DFT results

crystal	system	method	pre-kick average length of its Ge-Ge surface bonds [Å]	Ge–O bond length to the surface before the recoil [Å]	mean Bader charge on the bonded O neighbors before the kick [e]
surface formed when 0.8 O atoms per nm² are added to clean Ge(100) with p(2×2) dimer buckling	recoil ejection of Ge from the surface, Ge pushed directly away from the surface along its normal, 2 Ge-Ge and 1 Ge-O bonds holding it, 0.07 Å beneath the uppermost atom, 1.28 nm² cell at 0 K	r2SCAN	2.59	1.86	-1.17